Calculated properties

| formula | symmetry | method | result |
|---|---|---|---|
| Ag3AlS3 | P21/c | r2SCAN shifted to the HSE06 gap | refractive index at long wavelengths 2.55; electronic permittivity 6.50; refractive index at 589 nm 2.82; birefringence at long wavelengths 0.137; birefringence at 589 nm 0.222; onset of direct absorption at 1 per μm 1.94 eV |
| Y2Mo4Ga3C3 | C2/c | r2SCAN meta-GGA | formation energy -0.44 eV per atom |
| Cs2CdThO4 | P2/m | r2SCAN meta-GGA | energy above hull 70 meV/atom; cohesive energy 4.74 eV/atom; density 7.16 g/cm³; formation energy with spin-orbit coupling -2.275 eV/atom |
| Y3PdCu2Al3 | P-62m | r2SCAN meta-GGA | plasma frequency 4.01 eV; rms Fermi velocity 3.99 ×10⁵ m/s; resistivity times mean free path 13.2 ×10⁻¹⁶ Ω m²; lowest plasma frequency 3.68 eV; highest plasma frequency 4.59 eV; resistivity times mean free path along best axis 9.87 ×10⁻¹⁶ Ω m² |